| crystal | space group | case | method | remark | result |
|---|---|---|---|---|---|
| ScTiNiIr | F-43m | Mössbauer signal from 193Ir nuclei | DFT-r2SCAN | - | quadrupole splitting ΔE_Q of Ir 0.03 mm/s; electric field gradient V_zz at Ir 0.176 ×10²¹ V/m²; electric field gradient asymmetry η at the iridium nucleus 0.00 |
| ScMg2ZrAg2Au2 | P-4m2 | - | DFT-r2SCAN | - | electric field gradient V_zz at Au -2.57 ×10²¹ V/m²; electric field gradient asymmetry η at the gold nucleus 0.48 |
| HfTe5 | Cmcm | - | r²SCAN with spin–orbit coupling | The undoped crystal's own electrons and holes change the coefficient by 10 μV/K or more up to 10¹⁹ per cm³ at 300 K, up to 10²⁰ at 600 K and up to 10²⁰ at 900 K, and the second set's often at heavier doping and lower temperature too. Those values, of which some even have their sign reversed, hang on the overlap, and on giving electrons and holes the same relaxation time. r2SCAN can close a real gap. HSE06 gives these bands a gap of 0.06 eV | relaxation-time-normalized electrical conductivity of the undoped crystal at 600 K 11 ×10¹⁸ per Ω m s; relaxation-time-normalized electrical conductivity of the undoped crystal at 900 K 23 ×10¹⁸ per Ω m s |
| rhombohedral MoS2 | - | Nb substitutional on Mo (NbMo) | DFT-HSE06 | - | (0/1-) thermodynamic transition level above the valence band edge 0.08 eV; (0/1-) thermodynamic transition level below the conduction band edge 1.20 eV |
| kiddcreekite (Cu6SnWS8) | - | neutral Sn vacancy defect (VSn), Sn-rich | DFT-r2SCAN | ends as Cu on Sn's site beside a vacancy of Cu | formation energy E_f 2.80 eV |
| F-43m ZnTe(110) on P3221 SiO2(01-11) | - | - | r²SCAN+rVV10 with HSE06 band edges | this method missed its lab check | valence band offset (film relative to the substrate) 3.90 eV; conduction band offset (film relative to the substrate) -1.93 eV |
| SrSn3Se4 | Pm | - | r²SCAN with spin–orbit coupling | The undoped crystal's own electrons and holes change the coefficient by 10 μV/K or more up to 10¹⁸ per cm³ at 900 K, and the second set's often at heavier doping and lower temperature too. Those values hang on the gap, and on giving electrons and holes the same relaxation time. r2SCAN usually makes a gap too narrow. HSE06 gives these bands a gap of 0.83 eV | thermopower S (undoped, T = 300 K) -15 uV/K |
| amorphous TiO2 | - | interstitial C | DFT-HSE06 | this method missed its lab check; a learned potential made the glass | standard deviation of the site distribution of vertical levels for the +2 to +3 transition, referenced to the valence band top 0.31 eV |
| orthorhombic Y2TiO5 | Pnma | holes | r²SCAN with spin–orbit coupling | - | peak relaxation-time-normalized power factor at 900 K 25 ×10¹⁰ W/(m K² s) |
| Fe2PdPt4Cu | P4mm | - | r²SCAN with spin–orbit coupling | - | magnetocrystalline anisotropy coefficient 5.42 MJ/m³; magnetocrystalline energy 1.9 meV per magnetic atom; anisotropy field 17 T; dimensionless magnetic hardness (κ) 3.24; theoretical limit of the magnetic energy product (BH)_max 129 kJ/m³ |
| Se2F | P1 | - | r²SCAN+rVV10 | - | vibrational free energy at 200 K 4 meV per atom |
| Zr5Rh | P4/mmm | - | DFT-r2SCAN | - | electron count per formula unit in the interstitial region 0.16 |
| Hf2TlC | P6_3/mmc | n-type carriers | HSE06 with spin–orbit coupling | - | thermopower at 300 K for a doping level of 1e+20 cm⁻³ 1 uV/K |
| Ti2PtCu | P4/mmm | - | DFT-r2SCAN | - | electric field gradient V_zz at Pt -12.6 ×10²¹ V/m²; electric field gradient asymmetry η at the platinum nucleus 0.00 |
| KHfS2F | P2_1/m | F on the S site (FS), site 2e at 0.66 0.25 0.37, in the growth that favours it most | r²SCAN with HSE06 band edges | further charges may be stable | ΔH_f (E_F = E_VBM + E_g/2) -0.29 eV |
| Cu2CdSiTeSe3 | Cm | - | DFT-r2SCAN | - | √⟨u²⟩ per Cartesian component for Cu at 298 K 0.137 angstrom; √⟨u²⟩ per Cartesian component for Cd at 298 K 0.132 angstrom; √⟨u²⟩ per Cartesian component for Si at 298 K 0.094 angstrom; √⟨u²⟩ per Cartesian component for Te at 298 K 0.103 angstrom; √⟨u²⟩ per Cartesian component for Se at 298 K 0.103 angstrom |
| SrCa8Mg2 | C2/m | - | DFT-r2SCAN | - | net spin moment 0.00 μ_B/atom |
| Ge3Te2Se | P-3m1 | - | r²SCAN with spin–orbit coupling | The undoped crystal's own electrons and holes change the coefficient by 10 μV/K or more up to 10¹⁸ per cm³ at 300 K, up to 10¹⁹ at 600 K and up to 10²⁰ at 900 K, and the second set's often at heavier doping and lower temperature too. Those values hang on the gap, and on giving electrons and holes the same relaxation time. r2SCAN usually makes a gap too narrow. HSE06 gives these bands a gap of 0.29 eV | undoped thermopower S at 900 K with relaxation time inversely proportional to the DOS 60 uV/K |
| BaB12H12 | P31c | holes | r²SCAN with spin–orbit coupling | The holes are so heavy that they may hop rather than move in bands, which the calculation assumes | peak relaxation-time-normalized power factor at 300 K 11 ×10¹⁰ W/(m K² s) |
| hexagonal RhTe(10-10) grown on orthorhombic Sr2In2O5(100) | - | - | r²SCAN+rVV10 | - | interface dipole (ID) 2.63 eV |
| EuAu | Pnma | Mössbauer signal from 197Au nuclei | DFT-r2SCAN | - | quadrupole splitting ΔE_Q of Au 1.48 mm/s; electric field gradient V_zz at Au 12.8 ×10²¹ V/m²; electric field gradient asymmetry η at the gold nucleus 0.74 |
| Zr3Fe3NiGe2 | P-62m | - | r²SCAN with spin–orbit coupling | - | Zr orbital moment for magnetization along the c axis -0.020 μB; Fe orbital moment for magnetization along the c axis 0.063 μB; μ_orb of Zr (spins ∥ a) -0.018 μB; μ_orb of Fe (spins ∥ a) 0.067 μB |
| VNi2Pt | I4/mmm | - | r²SCAN with spin–orbit coupling | - | magnetocrystalline anisotropy coefficient 0.45 MJ/m³; magnetocrystalline energy 0.14 meV per magnetic atom |
| Ti3MnIr4 | P4/mmm | - | DFT-r2SCAN | - | absolute value of eQV_zz/h at the iridium nucleus 170 MHz; highest Ir NQR frequency 96.9 MHz |